When wurtzite AlN co-doped with Zn (4.17% of cation sites) and Zr (4.17% of cation sites) (stress-free, one Al₄₄Zn₂Zr₂N₄₈ SQS, homogeneous ferroelectric reversal along the path through the layered-hexagonal nonpolar reference) is calculated with DFT-LDA (remark: the same calculation in r2SCAN+rVV10 missed its lab check; real films switch at far lower fields), the forward-switching intrinsic E_c, from the steepest gradient of the energy–polarization path is 24.5 MV/cm and the backward-switching intrinsic E_c, from the steepest gradient of the energy–polarization path is 24.5 MV/cm. We ran DFT (PBEsol) on Sc- and F-doped o-Hf₀.₅Zr₀.₅O₂ (Pca2₁), Sc on 6.25% of cation sites and F on 3.12% of anion sites (0 GPa, one Hf₁₅Zr₁₅Sc₂O₆₂F₂ quasirandom supercell, spatially uniform +P to −P switching, cross-plane oxygen motion through Pbcm) (remark: the same calculation in r2SCAN+rVV10 missed its lab check; real films switch at far lower fields) and found that its forward-switching intrinsic E_c, from the steepest gradient of the energy–polarization path is 15.4 MV/cm and its backward-switching intrinsic E_c, from the steepest gradient of the energy–polarization path is 15.4 MV/cm. When wurtzite GaN doped with 8.33% Y on the cation sites (film orientation (0001), biaxial strain 0%, one Ga₄₄Y₄N₄₈ SQS, switching path: uniform, via layered hexagonal) is calculated with r2SCAN+rVV10 (remark: this method missed its lab check; real films switch at far lower fields), the forward-switching intrinsic E_c, from the steepest gradient of the energy–polarization path is 41.4 MV/cm and the backward-switching intrinsic E_c, from the steepest gradient of the energy–polarization path is 41.5 MV/cm. We ran r2SCAN meta-GGA on polar orthorhombic HfO₂ (space group Pca2₁) ((011) thin film, +1% biaxial misfit strain, collective polarization reversal with the roles of the polar and spacer layers interchanged) (remark: the same calculation in r2SCAN+rVV10 missed its lab check; real films switch at far lower fields) and found that its forward-switching intrinsic E_c, from the steepest gradient of the energy–polarization path is 17.4 MV/cm and its backward-switching intrinsic E_c, from the steepest gradient of the energy–polarization path is 17.3 MV/cm. We ran r2SCAN+rVV10 on polar orthorhombic (Pca21) ZrO2 with La on 3.12% of the cation sites and F on 1.56% of the anion sites (stress-free, one quasi-random Zr31LaO63F cell, uniform polarization reversal through the tetragonal structure) (remark: this method missed its lab check; real films switch at far lower fields) and found that its forward-switching intrinsic E_c, from the steepest gradient of the energy–polarization path is 9.8 MV/cm and its backward-switching intrinsic E_c, from the steepest gradient of the energy–polarization path is 10.0 MV/cm. When Hf₀.₅Zr₀.₅O₂:Ti (Pca2₁, Ti on 6.25% of cation sites) (uniform switching through the tetragonal structure, (111) film, ε_biax = -1%, one quasirandom Hf₁₅Zr₁₅Ti₂O₆₄ cell) is calculated with DFT (PBEsol) (remark: the same calculation in r2SCAN+rVV10 missed its lab check; real films switch at far lower fields), the forward-switching intrinsic E_c, from the steepest gradient of the energy–polarization path is 13.1 MV/cm and the backward-switching intrinsic E_c, from the steepest gradient of the energy–polarization path is 12.3 MV/cm. When polar orthorhombic (Pca21) ZrO2 with Ce on 6.25% of the cation sites ((001) film at -3% biaxial strain, one quasi-random Zr30Ce2O64 cell, uniform polarization reversal through the tetragonal structure) is calculated with DFT-LDA (remark: the same calculation in r2SCAN+rVV10 missed its lab check; real films switch at far lower fields), the forward-switching intrinsic E_c, from the steepest gradient of the energy–polarization path is 11.5 MV/cm and the backward-switching intrinsic E_c, from the steepest gradient of the energy–polarization path is 11.4 MV/cm. When ZrO₂:(In,Ta) in the polar Pca2₁ phase, on 3.12% and 3.12% of cation sites respectively (stress-free boundary conditions, one quasirandom Zr₃₀InTaO₆₄ simulation cell, whole-cell polarization switching that swaps polar and spacer layers) is calculated with DFT (PBEsol) (remark: the same calculation in r2SCAN+rVV10 missed its lab check; another path to the same state is lower; real films switch at far lower fields), the forward-switching intrinsic E_c, from the steepest gradient of the energy–polarization path is 14.4 MV/cm and the backward-switching intrinsic E_c, from the steepest gradient of the energy–polarization path is 14.3 MV/cm. When Si-doped, O-deficient polar orthorhombic Pca2_1 HfO₂ with Si on 6.25% of cation sites and uncompensated vacancies on 3.12% of O sites (0 GPa, one Hf₃₀Si₂O₆₂ quasirandom supercell, spatially uniform +P to −P switching, cross-plane oxygen motion through Pbcm) is calculated with DFT (PBEsol) (remark: the same calculation in r2SCAN+rVV10 missed its lab check; real films switch at far lower fields), the forward-switching intrinsic E_c, from the steepest gradient of the energy–polarization path is 32.6 MV/cm and the backward-switching intrinsic E_c, from the steepest gradient of the energy–polarization path is 21.0 MV/cm. We ran r2SCAN meta-GGA on gadolinium- and scandium-doped Pca2_1 ZrO₂ with the two dopants on 3.12% and 3.12% of the cation sites respectively and 1.56% of the O sites vacant for charge compensation (zero stress, one Zr₃₀GdScO₆₃ SQS supercell, coherent switching path through the t-phase) (remark: the same calculation in r2SCAN+rVV10 missed its lab check; real films switch at far lower fields) and found that its forward-switching intrinsic E_c, from the steepest gradient of the energy–polarization path is 8.4 MV/cm and its backward-switching intrinsic E_c, from the steepest gradient of the energy–polarization path is 6.9 MV/cm. When wurtzite GaN co-doped with Mg (25% of cation sites) and Ti (25% of cation sites) (stress-free, one Ga₂₄Mg₁₂Ti₁₂N₄₈ SQS, homogeneous ferroelectric reversal along the path through the layered-hexagonal nonpolar reference) is calculated with r2SCAN meta-GGA (remark: the same calculation in r2SCAN+rVV10 missed its lab check; real films switch at far lower fields), the forward-switching intrinsic E_c, from the steepest gradient of the energy–polarization path is 18.4 MV/cm and the backward-switching intrinsic E_c, from the steepest gradient of the energy–polarization path is 16.6 MV/cm. When Hf₀.₅Zr₀.₅O₂ in the polar orthorhombic Pca2_1 structure with Ca replacing 3.12% of the cations and O vacancies on 1.56% (compensating) and 1.56% (uncompensated) of the O sites (zero stress, one Zr₁₆Hf₁₅CaO₆₂ SQS supercell, coherent switching path through the t-phase) is calculated with r2SCAN+rVV10 (remark: this method missed its lab check; real films switch at far lower fields), the forward-switching intrinsic E_c, from the steepest gradient of the energy–polarization path is 8.9 MV/cm and the backward-switching intrinsic E_c, from the steepest gradient of the energy–polarization path is 8.7 MV/cm. We ran r2SCAN meta-GGA on polar orthorhombic (Pca21) Hf0.5Zr0.5O2 with Te on 6.25% of the cation sites (stress-free, one quasi-random Hf15Zr15Te2O64 cell, uniform polarization reversal with the polar and spacer layers swapping roles) (remark: the same calculation in r2SCAN+rVV10 missed its lab check; another path to the same state is lower; real films switch at far lower fields) and found that its forward-switching intrinsic E_c, from the steepest gradient of the energy–polarization path is 13.0 MV/cm and its backward-switching intrinsic E_c, from the steepest gradient of the energy–polarization path is 12.1 MV/cm. When HfO₂ in the polar orthorhombic Pca2_1 structure with Ce replacing 6.25% of the cations, the dopants filling adjacent (001) cation planes of the polar phase in turn (mechanically free, Hf₃₀Ce₂O₆₄ cell, homogeneous polarization reversal along the pathway through the tetragonal polymorph) is calculated with r2SCAN meta-GGA (remark: the same calculation in r2SCAN+rVV10 missed its lab check; real films switch at far lower fields), the forward-switching intrinsic E_c, from the steepest gradient of the energy–polarization path is 16.1 MV/cm and the backward-switching intrinsic E_c, from the steepest gradient of the energy–polarization path is 16.4 MV/cm. When polar orthorhombic (Pca21) ZrO₂ with Sm on 6.25% of the cation sites and compensating vacancies on 1.56% of the O sites (stress-free boundary conditions, one quasirandom Zr₃₀Sm₂O₆₃ simulation cell, whole-cell polarization switching that swaps polar and spacer layers) is calculated with DFT (PBEsol) (remark: the same calculation in r2SCAN+rVV10 missed its lab check; real films switch at far lower fields), the forward-switching intrinsic E_c, from the steepest gradient of the energy–polarization path is 7.7 MV/cm and the backward-switching intrinsic E_c, from the steepest gradient of the energy–polarization path is 4.5 MV/cm. When polar orthorhombic (Pca21) HfO₂ with Bi on 12.5% of the cation sites and compensating vacancies on 3.12% of the O sites (zero stress, one Hf₂₈Bi₄O₆₂ SQS supercell, coherent switching path through the t-phase) is calculated with DFT-LDA (remark: the same calculation in r2SCAN+rVV10 missed its lab check; real films switch at far lower fields), the forward-switching intrinsic E_c, from the steepest gradient of the energy–polarization path is 11.8 MV/cm and the backward-switching intrinsic E_c, from the steepest gradient of the energy–polarization path is 11.0 MV/cm.